DFT results

We ran DFT (LDA) on a (10-10) film of Pd3PtTe4 (slab thickness of about 7 Å) and found that its vacuum work function is 4.89 eV.
We ran DFT-r2SCAN on the (11-20) facet of ZrWC2 (#187) (t_film = 7.7 Å) and found that its vacuum work function is 3.81 eV.
We ran RPBE+D3 on a sheet of SnSTe and found that its vacuum work function is 5.02 eV.
We ran DFT-PBE on the (001) facet of ferrite (Fe) (t_film = 4.2 Å) and found that its vacuum work function is 3.78 eV. Experiment gives it a work function of 4.4 eV ((001) face, approximate value).
When the (010) facet of WMoIn2As2 (#12) (t_film = 8.3 Å) is calculated with DFT-PBEsol, the vacuum work function is 4.21 eV.
We ran DFT-PBEsol on the (11-20) facet of PtAu (#166) (t_film = 4.2 Å) and found that its vacuum work function is 5.24 eV.
We ran DFT (LDA) on the (100) surface of BiCuSeO (P4/nmm) (5.8 Å film) and found that its vacuum work function is 4.24 eV.
When a sheet of PbSiAs2 (#160) (3-layer slab) is calculated with optB86b-vdW (remark: doubtful), the vacuum work function is 3.75 eV.